First-principles data

With r2SCAN meta-GGA, we obtain for VNbO4 in Cmmm (remark: doubtful: it includes the strain energy of another functional's geometry) a ΔEf of -2.76 eV atom⁻¹. With LAK, we obtain for W2CoNi in P4/mmm (remark: not the ground state; doubtful: it includes the strain energy of another functional's geometry) a ΔEf of 0.39 eV atom⁻¹. Calculations on AuAg2Sn3 in Cmmm with PET-OMat-S (machine-learned potential) yield a ΔEf of 0.01 eV atom⁻¹. Calculations on Mg2Mn2N in P4/mmm with DFT (PBE) (remark: not the ground state) yield a ΔEf of 0.01 eV atom⁻¹. Calculations on TaVCo2 in P4/mmm with PET-OMat-S (machine-learned potential) yield a ΔEf of -0.14 eV atom⁻¹. With DFT (PBEsol), we obtain for MgGeZnO3 in P3m1 a ΔEf of -1.59 eV atom⁻¹. With WC, we obtain for YGa2N3 in Immm a ΔEf of -0.64 eV atom⁻¹. Calculations on InGaAlAs3 in Cm with DFT (PBEsol) yield a ΔEf of -0.31 eV atom⁻¹. Calculations on PtRh4Al5 in P4/m with DFT (PBEsol) yield a ΔEf of -1.06 eV atom⁻¹. Calculations on HfTi3Si4 in Pmn21 (Pmn21 order with 40% unlike pairs) with MACE-MPA-0 (machine-learned potential) yield a ΔEf of -0.77 eV atom⁻¹. With DFT (PBEsol), we obtain for ScAuSi in P-6m2 a ΔEf of -0.84 eV atom⁻¹. With DFT (PBE), we obtain for Mg2NbO4 in Imma a ΔEf of -2.66 eV atom⁻¹. Calculations on Nb6AsP5 in Cm with DFT (PBEsol) (remark: doubtful: it includes the strain energy of another functional's geometry) yield a ΔEf of -1.03 eV atom⁻¹. With rev-vdW-DF2, we obtain for WPCl in P-6m2 a ΔEf of -0.05 eV atom⁻¹. With SCAN, we obtain for Ru3Co2NiCu2 in C222 (remark: doubtful: it includes the strain energy of another functional's geometry) a ΔEf of 0.21 eV atom⁻¹. Calculations on TiSiC2 in P3m1 with DFT-LDA yield a ΔEf of -0.11 eV atom⁻¹.